Calculated properties

Compound	Space group	Theory	Result
cubic GaCuPd2	Fm-3m	r2SCAN meta-GGA	imaginary part of the interband dielectric function at 0.5 eV 30; imaginary part of the interband dielectric function at 0.75 eV 25; imaginary part of the interband dielectric function at 1 eV 12; imaginary part of the interband dielectric function at 1.25 eV 6.7; imaginary part of the interband dielectric function at 1.5 eV 7.9; imaginary part of the interband dielectric function at 2 eV 10
orthorhombic Sc4SbP2	Cmcm	r2SCAN meta-GGA	imaginary part of the interband dielectric function at 0.5 eV 33; imaginary part of the interband dielectric function at 0.75 eV 18; imaginary part of the interband dielectric function at 1 eV 11; imaginary part of the interband dielectric function at 1.25 eV 8.4; imaginary part of the interband dielectric function at 1.5 eV 7.1; imaginary part of the interband dielectric function at 2 eV 10
orthorhombic GaTi4N2	Cmcm	r2SCAN meta-GGA	imaginary part of the interband dielectric function at 0.5 eV 54; imaginary part of the interband dielectric function at 0.75 eV 42; imaginary part of the interband dielectric function at 1 eV 35; imaginary part of the interband dielectric function at 1.25 eV 30; imaginary part of the interband dielectric function at 1.5 eV 23; imaginary part of the interband dielectric function at 2 eV 17
Pd2In	C2/m	r2SCAN meta-GGA	imaginary part of the interband dielectric function at 0.5 eV 35; imaginary part of the interband dielectric function at 0.75 eV 29; imaginary part of the interband dielectric function at 1 eV 27; imaginary part of the interband dielectric function at 1.25 eV 24; imaginary part of the interband dielectric function at 1.5 eV 22; imaginary part of the interband dielectric function at 2 eV 16
orthorhombic In4PdNiSr2	Amm2	r2SCAN meta-GGA	imaginary part of the interband dielectric function at 0.5 eV 53; imaginary part of the interband dielectric function at 0.75 eV 37; imaginary part of the interband dielectric function at 1 eV 34; imaginary part of the interband dielectric function at 1.25 eV 22; imaginary part of the interband dielectric function at 1.5 eV 18; imaginary part of the interband dielectric function at 2 eV 15
Nb3Au	Cmmm	r2SCAN meta-GGA	imaginary part of the interband dielectric function at 0.5 eV 90; imaginary part of the interband dielectric function at 0.75 eV 70; imaginary part of the interband dielectric function at 1 eV 54; imaginary part of the interband dielectric function at 1.25 eV 45; imaginary part of the interband dielectric function at 1.5 eV 38; imaginary part of the interband dielectric function at 2 eV 24
orthorhombic GaMg2La3	Cmmm	r2SCAN meta-GGA	imaginary part of the interband dielectric function at 3 eV 10; imaginary part of the interband dielectric function at 5 eV 4.5
Ca2RhP	R3m	r2SCAN+rVV10	imaginary part of the interband dielectric function at 3 eV 5.4; imaginary part of the interband dielectric function at 5 eV 3.1